{"formula": "Cs2SnW3O12", "sg": "C2", "xc": "DFT (r2SCAN)", "energy above the hull (EAH) [meV/atom]": 0.0, "E_coh [eV/atom]": 5.80, "crystal density [g/cc]": 6.64, "heat of formation with spin-orbit effects included [eV/atom]": -2.313}
{"formula": "KLiNpSe₃", "sg": "P2₁/m", "xc": "r2SCAN+rVV10", "calculated smallest direct band-gap energy E_g,dir [eV]": 1.10, "calculated band gap including spin-orbit coupling [eV]": 0.89}
{"formula": "SrYAuSe₃", "sg": "P2₁/m", "xc": "r2SCAN+rVV10", "K_0 [GPa]": 52}
{"formula": "TiPt₁₄Cu", "sg": "P4/mmm", "xc": "DFT (r2SCAN)", "ΔH_f [eV/atom]": -0.28}
{"formula": "InTi₂F₈", "sg": "Immm", "xc": "r2SCAN+U", "magnetization [T]": 0.063, "spin polarisation at the Fermi level [%]": 100}
{"formula": "LaSc₂Mg₃", "sg": "P4/mmm", "xc": "DFT (r2SCAN)", "cell volume per atom [Å3/atom]": 25.8}
{"formula": "KLiNpBr₆", "sg": "P3̄1c", "xc": "r2SCAN+rVV10", "m*_DOS (electrons) [mₑ]": 18, "N_c at 300 K [per cm³]": 2e+21, "energy difference from the first conduction band to the next with the same spin [eV]": 0.00, "valence-band density-of-states effective mass [mₑ]": 17, "effective density of states in the valence band at 300 K [per cm³]": 1.7e+21, "separation of the two highest valence bands in the VBM spin channel [eV]": 0.00}
{"formula": "MnSi₃P₃", "sg": "P2₁", "xc": "DFT (r2SCAN)", "bare plasma frequency ω_pl [eV]": 1.34, "Fermi velocity v_F (rms) [×10⁵ m/s]": 2.39, "product of resistivity and mean free path [×10⁻¹⁶ Ω m²]": 70.7, "plasma frequency along the direction where it is lowest [eV]": 0.54, "max. plasma freq. [eV]": 2.14, "figure of merit ρλ along the optimal transport axis [×10⁻¹⁶ Ω m²]": 29.3}
{"formula": "Y₄Rh₃In", "sg": "P4/mmm", "xc": "DFT (r2SCAN)", "imaginary part of the interband dielectric function at 0.5 eV": 41, "imaginary part of the interband dielectric function at 0.75 eV": 30, "imaginary part of the interband dielectric function at 1 eV": 25, "imaginary part of the interband dielectric function at 1.25 eV": 16, "imaginary part of the interband dielectric function at 1.5 eV": 10, "imaginary part of the interband dielectric function at 2 eV": 7.9}
{"formula": "Ba₃GeO₅", "sg": "I4/mcm", "xc": "DFT (r2SCAN)", "G [GPa]": 39.3, "E [GPa]": 101, "ν": 0.28, "crystal density [g/cc]": 6.02, "bulk modulus B [GPa]": 77.2, "universal anisotropy index (5G_V/G_R + K_V/K_R − 6)": 0.41, "measured": "Ba3GeO5 (tetragonal): density = 5.79 g/cm³"}
{"formula": "CaGa₂Sb₂", "sg": "R3̄m", "xc": "r2SCAN+rVV10", "real part of the dielectric constant at a wavelength of 633 nm": 20, "imaginary dielectric function ε_2(633 nm)": 9.9}
{"formula": "TiTaCo₂", "sg": "Fm3̄m", "xc": "DFT (r2SCAN)", "unsigned on-site spin magnetic moment (Co, w/ SOC) [Bohr magnetons]": 1.50, "net spin moment with SOC [μB per formula unit]": 2.87}
{"formula": "K₂ReI₂Br₄", "sg": "C2/m", "xc": "r2SCAN+rVV10", "unsigned on-site spin magnetic moment (Re, w/ SOC) [Bohr magnetons]": 1.92}
{"formula": "Pb₃Zn₃V₂TeO₁₄", "sg": "P321", "xc": "hybrid DFT (HSE06)", "calculated smallest direct band-gap energy E_g,dir [eV]": 4.78, "calculated band gap including spin-orbit coupling [eV]": 4.07, "calculated lowest direct bandgap including spin-orbit interaction [eV]": 4.55, "measured": "band gap = 3.68 eV (trigonal)"}
{"formula": "Ag15Al4Sn", "sg": "P4/mmm", "xc": "DFT (r2SCAN)", "average Bader charge of Ag [e]": -0.28, "average Bader charge of Al [e]": 1.00, "average Bader charge of Sn [e]": 0.25}
{"formula": "Hf₂NbRh", "sg": "P4/mmm", "xc": "DFT (r2SCAN)", "absolute value of the nuclear quadrupole coupling constant of niobium [MHz]": 66.2, "highest Nb NQR frequency [MHz]": 11.0, "Rh-site V_zz [×10²¹ V/m²]": -6.26, "η of the EFG at Rh": 0.00}